Calculated properties

gaseous La(SMe)3, name: tris(methanethiolato)lanthanum
functional: binary-encounter-Bethe (BEB) theory on G0W0 levels//ωB97X-D3(BJ)
remark: not checked against measurements
total electron-impact ionization cross section Q$_{ion}$(70 eV): 28.6 Å²
total electron-impact ionization cross section Q$_{ion}$(100 eV): 26.7 Å²
total electron-impact ionization cross section Q$_{ion}$(200 eV): 20.1 Å²
total electron-impact ionization cross section Q$_{ion}$(500 eV): 11.3 Å²
total electron-impact ionization cross section Q$_{ion}$(1000 eV): 6.71 Å²

interstitial H near the interface of Al2O3 on Ge(001), 0.7 Å into the amorphous Al2O3 from interface 1, the upper (001) face of Ge against Al2O3, bonded to 1 O at charge +1, bonded to 1 O at charge -1
functional: HSE06
remark: one site in one model; one charge is only metastable; includes a wider rearrangement of the stack; the H stays a proton, with its electrons on the stack's own atoms; its depth differs with its charge; this method missed its lab check; includes rebonding
vertical CTL (0 → +1) referenced to the Ge VBM: -0.20 eV
ionic relaxation energy in charge state +1 after a vertical transition from charge state 0: 2.10 eV
mass-weighted structural difference between the equilibrium geometries in charge states +1 and 0: 14.9 amu^½ Å

ligand-exchange pathway from ScHBr$_2$ + AlH$_3$ to ScH$_2$Br + AlH$_2$Br in the gas phase
functional: collision-limit rate theory on ωB97M-V//ωB97X-D3(BJ)
remark: not checked against measurements; no saddle was found, and the real rate may be far lower; the pair may be trapped as a complex
upper bound on log10(k$_∞$/cm³ molecule⁻¹ s⁻¹) at 100 °C: -17.4
upper bound on log10(k$_∞$/cm³ molecule⁻¹ s⁻¹) at 200 °C: -15.5
upper bound on log10(k$_∞$/cm³ molecule⁻¹ s⁻¹) at 300 °C: -14.2
upper bound on log10(k$_∞$/cm³ molecule⁻¹ s⁻¹) at 400 °C: -13.3

transition state of the gas-phase protolysis SiH(N(CH3)2)3 + HBr → SiBr(N(CH3)2)3 + H2, singlet path
functional: ωB97X-D3(BJ)
breaking Si–H bond length: 1.97 Å
MBO of the breaking Si–H bond: 0.25
breaking H–Br bond length: 2.08 Å
MBO of the breaking H–Br bond: 0.15
forming Si–Br bond length: 3.08 Å
MBO(Si···Br) for the bond being formed: 0.41

interstitial H in a non-crystalline In-Ga-Zn mixed oxide (In:Ga:Zn = 1:4:1 by moles of metal), 174-atom sample no. 6
functional: HSE06 + transition-state theory with r2SCAN prefactors
remark: a learned potential made the glass; the activation energy is too high, to judge by measurements
log10 D (cm²/s) at 100 °C, E$_F$ at the CBM, with trapping in charge state -1: -19.3
log10 D (cm²/s) at 200 °C, E$_F$ at the CBM, with trapping in charge state -1: -15.4
log10 D (cm²/s) at 300 °C, E$_F$ at the CBM, with trapping in charge state -1: -12.9
log10 D (cm²/s) at 400 °C, E$_F$ at the CBM, with trapping in charge state -1: -11.2

h-boron nitride, copper in an interstitial position
functional: HSE06
nearest-neighbour Cu–N distance, charge state +1: 1.97 Å
nearest-neighbour Cu–N distance, charge state 0: 1.97 Å
nearest-neighbour Cu–B distance, charge state -1: 2.12 Å

reaction Zr(N(CH3)2)3(Cp)* + H* → Zr(N(CH3)2)3* + CpH* on Si-terminated ZrSi2(021) (axes c < a < b)
functional: rev-vdW-DF2
remark: this method missed its lab check; a much lower path may exist; only an estimate, as no saddle converged
E$_{TS}$ − E$_{IS}$, with the reactants adsorbed separately as the initial state: 1.91 eV

Zr in place of one Cu atom 2.1 Å below the Cu(111) surface
functional: RPBE on rescaled rev-vdW-DF2 geometries
remark: the same calculation in rev-vdW-DF2 missed its lab check on pure metals
energy to replace one copper atom with zirconium using the elemental solids as reservoirs: 0.32 eV
E$_{seg}$ (vs. equivalent site 4.1 Å deep, negative when this site is preferred): -0.11 eV

gas-phase dissociative electron attachment e⁻ + Hf(OMe)4(NMe3) → Hf(OMe)3(NMe3)⁻ + OCH3
functional: r2SCAN-D4//ωB97X-D3(BJ)
remark: not checked against measurements
thermochemical threshold E$_{th}$(0 K): 5.09 eV

amorphous InGaZnO$_4$ cooled from the melt at 270 K/ps, O atom (neighbours Ga at 1.79 Å (which has 4 O), Zn at 1.95 Å (5 O), Zn at 1.96 Å (4 O)), defect-free, quenched sample 7, 1 eV broadening, energy scale calibrated to ZnO's measured peak
functional: r2SCAN with half a core hole
remark: such values missed their lab check; a learned potential made the glass
E$_{onset}$ (O K-edge, σ = 0.25 Mb): 532.09 eV
O K-edge XAS centroid (528–548 eV): 538.75 eV
position of the only O K-edge absorption peak: 536.5 eV

WF$_6$ on bare alpha-Al$_2$O$_3$(1$\bar{1}$02), coverage 0.82 per nm², intact
functional: r2SCAN+rVV10
remark: not checked against measurements; partly dissociated, with a bond stretched by over 18%; a bond of the surface opens
adsorption energy (negative if bound): -3.39 eV

gas-phase dissociation SbMe2(OSiMe3) → SbMe2 + OSiMe3
functional: B2GP-PLYP-D3(BJ)//ωB97X-D3(BJ)
remark: not checked against measurements
dissociation energy at 0 K: 3.81 eV